First-principles data

| Compound | Space group | Method | Calculated E_gap [eV] |
|---|---|---|---|
| YBiO5Te | Cm | r²SCANh | 2.98 |
| I-AuBr | I41/amd | DFT-HSE06 | 2.45 |
| K2LiCoCl6 | C2/m | DFT-HSE06 | 3.33 |
| Be2MgLa2Si2O10 | P21/c | DD-r²SCANH with spin-orbit coupling | 8.06 |
| Pt2AlIBr6 | P-1 | DFT-HSE06 | 2.13 |
| TlInBr2 | R-3m | DD-RSH-CAM with spin-orbit coupling | 2.40 |
| zircon VGdO4 | - | r²SCAN+U | 3.41 |
| SnPt2Li | Fm-3m | DFT-r2SCAN | 0.00 |